When Na3TeF (space group Pm-3m) is calculated with WC, the theoretical bandgap energy is 2.2 eV.
We ran PET-OMAD-S (machine-learned potential) on Y2PtCd intermetallic (space group Fm-3m) and found that its Voigt–Reuss–Hill shear modulus is 33.86 GPa, its E_Hill is 90.23 GPa, its elastic stiffness c11 is 124.5 GPa, its elastic stiffness c12 is 72.30 GPa, its elastic stiffness c44 is 40.29 GPa and its polycrystalline Poisson's ratio ν (Hill average) is 0.332.
We ran PBEsol+DMFT on Ca2Co3Au intermetallic (space group R-3m) (-2% biaxial strain in the (10-10) plane) and found that its largest long-lived d-shell local moment in the paramagnetic state is 0.868 μ_B, its maximum instantaneous local moment of a d shell is 1.568 μ_B and its mass enhancement factor is 2.984.
When AgLaOSe (space group P4/nmm) is calculated with LDA, the reciprocal of the direction-averaged inverse hole effective mass is 0.436 m_e.
We ran PBEsol on CsBaIrH6 (space group F-43m) and found that its cell volume per atom is 16 Å³ per atom.
When H2ILu (space group R-3m) is calculated with r2SCAN+D3(BJ), the reciprocal of the direction-averaged inverse hole effective mass is 0.376 m_e.
When OTe2Zn3 (space group Cmc2_1) is calculated with r2SCAN, the ρ_calc is 6.035 g/cm^3, the mean NN distance is 2.215 Å, the cell length a is 12.04 Å, the unit cell dimension b is 6.668 Å, the cell parameter along the c axis is 6.409 Å and the mean O–neighbor distance (4 nearest neighbors) is 2.015 Å.
We ran SevenNet-l3i5 (machine-learned potential) on AlO4Sb (space group P2/c) and found that its cell volume per atom is 10 Å³ per atom.